First-principles data

Compound	Space group	Method	Remark	Result
Lu2O2(CO3) (lutetium dioxycarbonate)	C2/c	HSE06	-	calculated least direct gap 6.53 eV
Ba2NiPtO6	P-3m1	r2SCAN+U	-	density 7.25 g/cm³; energy above competing phases 14 meV/atom
SmRh2Ge2(105) slab	I4/mmm	r²SCAN	-	work function 3.9 eV
TaNiP(210) slab	Pnma	r²SCAN	on (210), C next to Ta, H to Ni and Ta	energy of CH4's fragments side by side in r2SCAN -0.55 eV